First-principles data

TPSS run on TaSi4C5 in P3m1 finished: D(E) averaged from about 0.4 eV below to about 0.4 eV above E_F = 0.210 states/eV per atom
PBEsol run on KCuF3 (potassium trifluorocuprate(II)) in Pm-3m, Au on the Cu site, 14.3% Au substitution finished: D(E) averaged from about 0.4 eV below to about 0.4 eV above E_F = 0.310 states/eV per atom
PBE run on tungsten molybdenum nitride (WMo3N4) in Fmm2, O on the N site (next to 5 Mo and 1 W), 1 in every 12 substituted finished: D(E) averaged from about 0.4 eV below to about 0.4 eV above E_F = 0.534 states/eV per atom
optB86b-vdW run on diamond-cubic Ge in Fd-3m, As substituting for Ge, 1 in 32 finished: D(E) averaged from about 0.4 eV below to about 0.4 eV above E_F = 0.184 states/eV per atom